H₂O on the 2×1 reconstructed Si(100) surface terminated by one Br per dimer atom, intact molecule, surface coverage 0.85 nm^-2 / HSE06-D3//r2SCAN+rVV10 (remark: not checked against measurements) / adsorption energy (negative if bound): -0.24 eV
AlMe3 adsorbed on bare β-Si3N4(0001), intact molecule, surface coverage 0.67 nm^-2 / CCSD(T)-corrected RPA+rSE//r2SCAN+rVV10 (remark: not checked against measurements; counts from the monomer, though the vapour can be largely dimers; the surface is metastable, as it has a lower form; at best metastable, as a reacted form is lower in r2SCAN+rVV10) / adsorption energy (negative if bound): -2.79 eV
C₂H₄ adsorbed on the clean Ir(111) surface, intact molecule, surface coverage 0.98 nm^-2 / rev-vdW-DF2 (remark: the same calculation in r2SCAN+rVV10 missed its lab check) / adsorption energy (negative if bound): -1.27 eV
CO adsorbed on Ru(0001) precovered with 9.8 O per nm², 1.02 nm² cell / RPBE//rev-vdW-DF2 (remark: the same calculation in rev-vdW-DF2 missed its lab check on clean surfaces) / adsorption energy (negative if bound): -1.21 eV / change in adsorption energy from the clean surface (positive if weaker): 0.44 eV